{"compound": "Ge3Si4", "space_group": "P1", "system": "neutral Ge-on-Si antisite (site 4 of 8), 28-atom cell, Si-rich", "method": "r2SCAN meta-GGA", "defect formation energy [eV]": -0.01}
{"compound": "NaCl-type strontium selenide", "system": "neutral Se self-interstitial (Seᵢ), 32-atom host supercell, Se-rich regime", "method": "DFT (PBEsol)", "remark": "doubtful: it includes the strain energy of another functional's geometry", "defect formation energy [eV]": 1.63}
{"compound": "orthorhombic Hf₂SnSiO₈", "space_group": "Cmm2", "system": "neutral antisite Si on the Hf sublattice (Si_Hf) (site 1 of 2), 24-atom cell, chemical potentials of the pure elements", "method": "WC", "remark": "doubtful: it includes the strain energy of another functional's geometry", "defect formation energy [eV]": 3.72}
{"compound": "cubic sodium antimonate", "space_group": "Fd3̄m", "system": "neutral vacant Na site (Va_Na), 40-atom cell, chemical potentials of the pure elements", "method": "DFT (PBE)", "defect formation energy [eV]": 3.98}